Simulation summary

Compound  System  Functional  Remark  Net Ru growth per cycle (200 °C) [atoms/nm²]
thermal ALD of Ru on Ru(10-15) from Ru(CH2CHCHCH2)(PhEt), then O2, then H2  doses: 10 Pa for 2 s then 100 Pa for 10 s then 100 Pa for 10 s, with 5 s purges, PhEt: ethylbenzene  a mean-field microkinetic model on RPBE//rev-vdW-DF2 (worse than guessing on published processes)  this model missed its lab check; every site acts as a step edge in the model; the precursor already loosens a ligand as it lands; the model has no sink for the precursor's carbon, so any that stays limits growth; no growth of Ru; that may be false, as this functional puts deposition too far uphill; a gap in growth may be false, as a full layer can jam in the model  0.044